Calculated properties

| Formula | Symmetry | Method | Remark | Result |
|---|---|---|---|---|
| Mn4Sb3 | C2/m, monoclinic | r2SCAN meta-GGA | - | nearest neighbours (Mn–Sb) 2.74 Å |
| Ti3S4 | P6_3/m, hexagonal | r2SCAN meta-GGA | - | unscreened plasma energy of free electrons 1.84 eV; least unscreened plasma energy over polarisations 1.65 eV; lowest plasmon 2.79 eV; width of clear window above plasmon 0.00 eV; sunlight absorbed by an opaque piece 54 %; daylight through a 10 nm film 45 % |
| FeCoGa2 | P4/mmm, tetragonal | r2SCAN meta-GGA | - | energy of formation -0.06 eV per atom |
| C18H12Cl3OP | P-1, triclinic | r2SCAN+rVV10 | - | electrons per atom (filled shells, C 2p) 2.8; band centre from the valence band top (filled shells, C 2p) -4.44 eV; electrons per atom (filled shells, H 1s) 0.7; band centre from the valence band top (filled shells, H 1s) -5.50 eV; electrons per atom (filled shells, P 3p) 1.9; band centre from the valence band top (filled shells, P 3p) -5.24 eV |
| PbFCl-type LaSF | - | r2SCAN meta-GGA | - | mean Bader charge (La) 2.10 e; mean Bader charge (S) -1.27 e; mean Bader charge (F) -0.83 e |
| Ba2ScNbS6 | R-3m, rhombohedral | r2SCAN meta-GGA | - | gap slope with pressure -45.5 meV/GPa; computed gap slope with log volume 2.61 eV; computed least direct gap slope with log volume 2.61 eV; hydrostatic bulk modulus 57.5 GPa |
| NaYZrS4 | P2/m, monoclinic | r2SCAN meta-GGA | - | distance to the next valence band 0.00 eV |
| Cs3PbCe3Te8 | R-3m, rhombohedral | HSE06 hybrid DFT | - | sizes of the largest moments within atomic spheres (Ce) 1.01 μB; sizes of the largest moments within atomic spheres (Te) 0.18 μB |
| Ca2Pt3Si | P6_3/mmc, hexagonal | r2SCAN meta-GGA | - | unscreened plasma energy of free electrons 3.66 eV; least unscreened plasma energy over polarisations 2.57 eV; lowest plasmon 12.67 eV; plasmonic quality −ε1/ε2 at 633 nm 0.18; sunlight absorbed by an opaque piece 41 %; daylight through a 10 nm film 30 % |
| Er2CoAl3 | P6_3/mmc, hexagonal | r2SCAN meta-GGA | metallic, and in good metals electrons carry most of the heat | bulk over shear modulus 1.40; longitudinal sound speed 5.00 km/s; transverse sound speed 3.03 km/s; mean sound speed 3.35 km/s; Debye temperature 378 K; minimum lattice thermal conductivity 0.89 W/(m K) |
| LuMoO4Cl | P-1, triclinic | r2SCAN shifted to the HSE06 gap | - | onset of direct absorption at 1 per μm 4.48 eV; computed onset above band gap 0.37 eV; onset of direct absorption at 10 per μm 4.95 eV; direct absorption at 589 nm 0.00 per μm; efficiency of an ideal solar cell 0.5 μm thick by direct absorption 0.0 % |
| HfTiZnIn | P4mm | r2SCAN meta-GGA | - | unscreened plasma energy of free electrons 3.82 eV; least unscreened plasma energy over polarisations 2.73 eV; lowest plasmon 14.33 eV; sunlight absorbed by an opaque piece 44 %; daylight through a 10 nm film 27 %; width of hyperbolic range 0.00 eV |
| Ra3MgTa2O9 | P-3m1, trigonal | r2SCAN meta-GGA | - | energy above hull 0.0 meV/atom; cohesive energy 6.38 eV/atom; density 9.36 g/cm³; formation energy with spin-orbit coupling -3.207 eV/atom |
| Zr2Au2In | P4/mbm, tetragonal | r2SCAN meta-GGA | - | shear modulus 45.4 GPa; Young's modulus 122 GPa; Poisson ratio 0.35; density 11.1 g/cm³; hydrostatic bulk modulus 135 GPa; universal anisotropy index 2.0 |
| Sc4Ru3Ge | R-3m | r2SCAN meta-GGA | - | mean Bader basin volume (Sc) 10.2 Å³; mean Bader basin volume (Ru) 23.3 Å³; mean Bader basin volume (Ge) 23.0 Å³ |
| BaSr3Pt | I4mm, tetragonal | r2SCAN+rVV10 | - | mean Bader basin volume (Ba) 44.9 Å³; mean Bader basin volume (Sr) 42.8 Å³; mean Bader basin volume (Pt) 58.4 Å³ |
| Zr2CSb | P6_3/mmc, hexagonal | r2SCAN meta-GGA | - | interband ε2 (3 eV) 11; interband ε2 (5 eV) 11 |
| AgCuInF6 | C2/c | r2SCAN+U | - | energy above hull 47 meV/atom; density 5.07 g/cm³ |
| La2Ni2Sn3 | Cmcm, orthorhombic | r2SCAN meta-GGA | - | field gradient Vzz (Ni) -1.47 ×10²¹ V/m²; field gradient's asymmetry (Ni) 0.37; quadrupole coupling size (Ni) 5.75 MHz; highest NQR line (Ni) 2.94 MHz |
| Ag3Sb4S8 | C2/m, monoclinic | r2SCAN meta-GGA | - | states at Fermi level with spin-orbit coupling 0.43 per eV per atom |
| C20H24N8O6S6 | P-1, triclinic | r2SCAN+rVV10 shifted to the HSE06 gap | - | computed onset above band gap 0.02 eV; onset of direct absorption at 10 per μm 2.95 eV; direct absorption at 589 nm 0.00 per μm; efficiency of an ideal solar cell 0.5 μm thick by direct absorption 13.2 % |
| WOI2Br2 | C2/m, monoclinic | r2SCAN+rVV10 | - | elastic constant (C44) 7.2 GPa; elastic constant (C55) 8.8 GPa; elastic constant (C66) 9.0 GPa; elastic constant (C15) -0.1 GPa; elastic constant (C25) 0.8 GPa; elastic constant (C35) -1.5 GPa |
| Ta2Pd9Cu | P4/mmm, tetragonal | r2SCAN meta-GGA | - | quadrupole coupling size (Cu) 3.24 MHz; highest NQR line (Cu) 1.62 MHz |
| Y3Ru2Hg | P4/mmm, tetragonal | r2SCAN meta-GGA | - | states at the Fermi level 0.58 per eV per atom |
| SrCa4Mg | Pmma | r2SCAN meta-GGA | - | nearest neighbours (Ca–Mg) 3.47 Å; nearest neighbours (Sr–Mg) 3.82 Å |
| RhBi2 | Pnnm, orthorhombic | r2SCAN+rVV10 | - | states at the Fermi level 0.30 per eV per atom |
| ErTc2 | P6_3/mmc, hexagonal | r2SCAN meta-GGA | - | reflectance (450 nm) 62 %; reflectance (550 nm) 63 %; reflectance (633 nm) 65 %; reflectance (650 nm) 66 % |
| UHO | F-43m | r2SCAN meta-GGA | - | colour CIELAB (L*) 58; colour CIELAB (a*) -15; colour CIELAB (b*) 11; colour CIELAB (C*) 19 |
| ZnGa2Te4 | P-42m, tetragonal | r2SCAN+rVV10 shifted to the HSE06 gap | - | refractive index at 589 nm (across c) 3.46; refractive index at 589 nm (along c) 3.50 |
| MnPdAu2 | P4/mmm | r2SCAN meta-GGA | - | nearest neighbours (Au–Au) 2.77 Å; nearest neighbours (Mn–Au) 2.78 Å; nearest neighbours (Pd–Au) 2.80 Å |
| ordered LaIr2As1.5P0.5 | P-4m2, tetragonal | r2SCAN meta-GGA | - | interband ε2 (3 eV) 14; interband ε2 (5 eV) 11 |
| Zr3RhPd2Al3 | P-62m | r2SCAN meta-GGA | - | volume 17.6 Å³ per atom |